First-principles data

compound & symmetry & functional & result \\
\hline
RuTiYO₆ & No. 149 & r2SCAN, with HSE06's ε∞ & static permittivity 33 \\
Sr2PaP3 & C2/m & r2SCAN+rVV10 & volume 27 Å³/atom \\